Experiment gives Al0.2Ga0.8Sb (alloy, F-43m) a band gap of 0.94 eV (300 K, cast ingot, p-type 8.6e17 to 2.8e18 cm-3, optical). Calculations on Ga4AlSb5 [I-4] with HSE06@PBE yield a calculated energy gap of 0.99 eV.

With PBE0@PBE, we obtain for AlInO3 [Imma] (at 9 GPa) a calculated energy gap of 4.59 eV.